Calculated properties

Crystal & Symmetry & System & Theory & Remark & Result \\
\hline
YFeBr & P-3m1 & - & PBEsol+DMFT at 600 K & - & magnetic ions' share of the states at the poorer edge of the gap by DMFT, taken as 0 if there is no gap or a wide band sets it 0.0 % \\
MnPtO$_{2}$ & C2/m, monoclinic & - & r2SCAN & - & formation energy -1.4 eV per atom \\
YPt$_{2}$Pb & P6$_{3}$/mmc, hexagonal & compare: mixture & PBE against the same mixture & - & energy in PBE above the mixture of its competing phases 72 meV per atom \\
Nb$_{4}$O$_{5}$I$_{10}$ & P2, monoclinic & - & HSE06+D3 & - & net magnetic moment 0.0 μB per atom \\
vanadium dioxide & P$\bar{6}$2c, hexagonal & gap: HSE06, wavelength: 589, thickness: 500 & r²SCAN+U with independent particles and HSE06's gap, where absorption reaches 1 per μm & by direct transitions alone, 0.13 eV above the indirect gap & photon energy at which absorption reaches 1 per μm 2.87 eV \\
thorium selenite & C2/c, monoclinic & - & r²SCAN+rVV10 & - & static dielectric constant 10 \\
Be4TeSe3 & I-42m & - & HSEsol & - & volume 18 Å³ per atom \\
Ti3TaC4 & Pm-3m & - & r2SCAN & - & volume 10 Å³ per atom \\
NaLi2Cl3 & Pnnm & - & r2SCAN & - & calculated band gap 5.8 eV \\
RbKAu$_{2}$Te$_{2}$ & P$\bar{3}$m1, trigonal & - & HSE06 & - & calculated band gap 0.0 eV \\
Au$_{2}$BeGa$_{2}$ & P3m1, trigonal & - & r2SCAN & - & volume 17 Å³ per atom \\
NaRu$_{2}$As$_{2}$ & Pnma, orthorhombic & - & PBEsol & - & volume 20 Å³ per atom \\